We ran r2SCAN meta-GGA on Cr diffusing interstitially in zinc-blende gallium monophosphide (path: the lowest for long-range travel, charge +1) (remark: not checked against measurements) and found that its lowest principal value of the saddle's elastic dipole less the ground state's orientation average (positive if it expands the crystal) is 0.4 eV, its middle principal value of the saddle's elastic dipole less the ground state's orientation average (positive if it expands the crystal) is 4.3 eV and its highest principal value of the saddle's elastic dipole less the ground state's orientation average (positive if it expands the crystal) is 4.3 eV.

When Sn diffusing interstitially in cubic calcium difluoride (path: the lowest for long-range travel, charge +2) is calculated with HSE06 hybrid DFT (remark: depends on the cell's size; a rival form or path lies close; not checked against measurements), the lowest principal value of the saddle's elastic dipole less the ground state's orientation average (positive if it expands the crystal) is 0.3 eV, the middle principal value of the saddle's elastic dipole less the ground state's orientation average (positive if it expands the crystal) is 2.6 eV and the highest principal value of the saddle's elastic dipole less the ground state's orientation average (positive if it expands the crystal) is 8.9 eV.